Calculated properties

Calculations on the reaction Hf-O-H* + SiCl4 → Hf-O-SiCl3* + HCl (next cycle's ligand exchange; following O-H* + HfCl4 → O-HfCl3* + HCl and then O-HfCl3* + H2O → O-HfCl2(OH)* + HCl and then O-HfCl2(OH)* + H2O → O-HfCl(OH)2* + HCl and then O-HfCl(OH)2* + H2O → O-Hf(OH)3* + HCl; the grafted Hf is bonded to one O and one OH of the surface) on α-cristobalite SiO$_{2}$(101) with single silanols (one OH per surface Si) at 4.9 per nm² (periodic surface cell, 1.63 nm²) with transition-state theory on RPBE//r2SCAN+rVV10 (remark: r2SCAN+rVV10 missed its lab check on barriers; this method's largest rise lies between other states) yield a log10 of the reaction rate per free site in s⁻¹ from the gas at 1 Torr and 100 °C of -10.1, a log10 of the reaction rate per free site in s⁻¹ from the gas at 1 Torr and 200 °C of -7.8, a log10 of the reaction rate per free site in s⁻¹ from the gas at 1 Torr and 300 °C of -6.3 and a log10 of the reaction rate per free site in s⁻¹ from the gas at 1 Torr and 400 °C of -5.2.